Calculated properties

With r2SCAN, we obtain for tetragonal ordered NiZnSb0.5As0.5 (space group P4mm, #99) a DOS near EF (about ±0.4 eV) of 0.372 states/eV per atom.
With r2SCAN, we obtain for cubic Na2CdPb (space group F-43m, #216) a DOS near EF (about ±0.4 eV) of 0.143 states/eV per atom.
Calculations on cubic YCu (space group Pm-3m, #221) with TPSS yield a DOS near EF (about ±0.4 eV) of 0.752 states/eV per atom.
Calculations on a neutral Ni vacancy (11-fold site) in orthorhombic PtNi3Si4 (space group Amm2, #38) (supercell size: 32 atoms) with r2SCAN yield a DOS near EF (about ±0.4 eV) of 0.275 states/eV per atom.
With PBE, we obtain for orthorhombic TaW (space group Cmmm, #65) a DOS near EF (about ±0.4 eV) of 0.724 states/eV per atom.
With SCAN, we obtain for tetragonal Ti2Cu (space group I4/mmm, #139) a DOS near EF (about ±0.4 eV) of 0.666 states/eV per atom.
Calculations on hexagonal Tl (space group P6_3/mmc, #194) with PBE+D3(BJ) yield a DOS near EF (about ±0.4 eV) of 0.429 states/eV per atom.
With LDA, we obtain for hexagonal BaFe2Al9 (space group P6/mmm, #191) (remark: doubtful) a DOS near EF (about ±0.4 eV) of 0.518 states/eV per atom.
Calculations on substitutional Ti on the Ta site in trigonal TaWMoP3 (space group P3m1, #156) (on 1 of 4 sublattice sites) with PBE yield a DOS near EF (about ±0.4 eV) of 0.418 states/eV per atom.
Calculations on Nb substituting for W in W2MoSi6 (space group Fmmm) (1 in 6) with PBE yield a DOS near EF (about ±0.4 eV) of 0.179 states/eV per atom.
Calculations on trigonal HfPtSe2Te2 (space group P3m1, #156) with r2SCAN+D3(BJ)-ATM yield a DOS near EF (about ±0.4 eV) of 0.143 states/eV per atom.
With rev-vdW-DF2, we obtain for hP12-WB2 a DOS near EF (about ±0.4 eV) of 0.285 states/eV per atom.